According to r²SCAN with spin-orbit coupling, by independent particles and with the shift to HSE06's gap, where absorption reaches 1 per μm, AgReO4 in I41/a (gap: HSE06, wavelength: 1550, thickness: 500) (remark: by direct transitions alone, 0.13 eV above the indirect gap) has an optical absorption edge (taken at α = 1 μm⁻¹, SOC included) of 3.66 eV.

According to r²SCAN with spin-orbit coupling, by independent particles and with the shift to HSE06's gap, where absorption reaches 1 per μm, CsRbO in C2/m, no. 12 (gap: HSE06, wavelength: 589, thickness: 500) (remark: 0.55 eV above the gap) has an optical absorption edge (taken at α = 1 μm⁻¹, SOC included) of 2.64 eV.